formula; space group; system; method; remark; spin-up minus spin-down electron count in the atom's Voronoi cell [electrons]
4H-SiC; -; Mn_Si defect, 4H polytype, charge 0, spin 3/2, on the hexagonal site of Si, about C3v symmetry, nucleus: Si with 4 C at 1.87 to 1.89 Å, 3.12 Å from the atom with the most spin, mean of 3 alike; DD-PBE0 on HSE06 geometries; may be spin-contaminated; 0.023
monoclinic HfO2; P21/c; Ru on Hf's site, charge -1, spin 1/2, about C1 symmetry, nucleus: Ru with 6 O at 1.99 to 2.23 Å, part of the defect and with the most spin; DD-PBE0 on HSE06 geometries; -; 0.860